formula  symmetry  system  functional  remark  result  experimental value
I<sub>4</sub>MgZn  P2/m, no. 10  -  HSE06@PBE  -  theoretical VBM–CBM gap 2.8 eV  -
K6InAs3  P21/m  -  HSE06@PBE  -  theoretical VBM–CBM gap 0.9 eV  -
HgS  P3221  Sb substituting for S, 1 in 12  PBE+D3  doubtful: it includes the strain energy of another functional's geometry  ΔE<sub>sub</sub> 1.4 eV  -
P<sub>2</sub>Si  Pbam, no. 55  neutral silicon monovacancy (site 1 of 2), P-rich case, periodic cell with 48 atoms  SevenNet-0+D3(BJ) (machine-learned potential)  -  E<sub>form</sub> 1.2 eV  -
Nb4FeSi  P4/mcc  -  MACE-MPA-0 (machine-learned potential)  -  V/N 16 Å³ per atom  -
Ca<sub>2</sub>O<sub>5</sub>SZr<sub>2</sub>  Pmn2<sub>1</sub>, no. 31  -  PBE  -  hole conductivity effective mass (directional harmonic mean) 1.357 m_e; enthalpy of mixing ΔH<sub>mix</sub> from the Pnma end members CaZrO<sub>3</sub> and CaZrS<sub>3</sub> 45.47 meV per atom  -
AgAl<sub>3</sub>Cu  P3m1, no. 156  -  PBE+D3(BJ)  -  DOS within ~0.2 eV of E<sub>F</sub> 0.291 states/eV per atom  -
CoPtNi  P3m1  Cu substituting for Ni, 11.1% Cu  PBEsol  -  unit-cell edge length a 2.621 Å; c-axis length 6.216 Å; average of the 12 shortest interatomic distances from the doping site 2.593 Å; volumetric strain based on volume per atom 0.226 %  -
Cd3Se2Te  P63mc  (10-10) surface, 7.6 Å film  r²SCAN  -  specific surface energy 0.3 J/m²  -
AuIrMo<sub>6</sub>  Pm-3, no. 200  substitutional lithium impurity at the gold site, 1-in-4 replacement  PBE  doubtful: the average over energy may be far from the value at the Fermi level itself, and can even change the other way  DOS within ~0.4 eV of E<sub>F</sub> 1.016 states/eV per atom  -
CNZr<sub>2</sub>  Pmmm, no. 47  substitutional sulfur impurity at the nitrogen site, biaxial ε<sub>∥</sub> = +3% in (100) ({110} in cubic indices), 1/8 substitution  RPBE  -  DOS within ~0.4 eV of E<sub>F</sub> 0.268 states/eV per atom  -
anti-Ruddlesden-Popper OSb<sub>2</sub>Sr<sub>4</sub> (1 0 0)  -  film thickness 12.3 Å  PBE  doubtful: it includes the strain energy of another functional's geometry  specific surface energy 0.7 J/m²  -
Sr2RuNbO6  I4/m  neutral O vacancy (4-fold site), 30-atom cell  PBEsol  -  DOS within ~0.4 eV of E<sub>F</sub> 0.311 states/eV per atom; spin polarization P close to the Fermi level -56.25 %; total magnetization of the cell 2.981 μB; largest atomic spin magnetic moment 0.767 μB  -
SnBiSbTe4  R3m  sheet, 1 layer  LAK  doubtful: the k-points may have missed a band edge, or a crossing of bands  electron affinity 4.1 eV  -
PtNiSi2  Pmn21  (100) surface, 7.0 Å film  RPBE  -  DOS within ~0.2 eV of E<sub>F</sub> 0.441 states/eV per atom  -
C<sub>3</sub>GeSi<sub>6</sub>  Cm, no. 8  -  SevenNet-0 (machine-learned potential)  -  isotropic shear modulus μ (Hill approximation) 44.84 GPa; isotropic Young's modulus in the Voigt–Reuss–Hill (VRH) scheme 118.2 GPa; Γ-point frequency of the computational cell's topmost phonon branch 858.2 cm⁻¹  -
vacancy-ordered double perovskite Cl<sub>6</sub>Cs<sub>2</sub>Sn (1 1 0)  -  film thickness 7.3 Å  vdW-DF-cx  -  electron affinity 4.2 eV  -
NbSi<sub>4</sub>Ti  Amm2, no. 38  -  PBEsol  -  V/N 14 Å³ per atom  -
AgF  I4/mmm, no. 139  -  SCAN  -  theoretical VBM–CBM gap 0.0 eV  AgF (rocksalt, Fm-3m): band gap = 2.8 eV (indirect)
CHfNW  P31m, no. 157  -  PBE  doubtful: it includes the strain energy of another functional's geometry  enthalpy of mixing ΔH<sub>mix</sub> from the P-6m2 end members HfWN<sub>2</sub> and HfWC<sub>2</sub> -79.65 meV per atom  -
STe<sub>3</sub>Zn<sub>4</sub>  P-43m, no. 215  -  MACE-MPA-0 (machine-learned potential)  -  V/N 27 Å³ per atom  -
AlInN<sub>2</sub>  P3m1, no. 156  neutral nitrogen monovacancy (next to 1 Al and 3 In), relative to the pure elements, supercell of 36 atoms  r2SCAN+D3(BJ)  doubtful: it includes the strain energy of another functional's geometry  E<sub>form</sub> 2.5 eV  -
CSi (10-10)  P6<sub>3</sub>/mmc, no. 194  film thickness 5.0 Å  LDA  -  specific surface energy 3.3 J/m²  CSi (phase not stated): mean surface energy = 2.8 J/m² (ceramic)
geikielite (MgO<sub>3</sub>Ti)  -  substitutional phosphorus impurity at the oxygen site, x_P = 16.7%  WC  -  total magnetization of the cell 1 μB; largest atomic spin magnetic moment 0.606 μB  -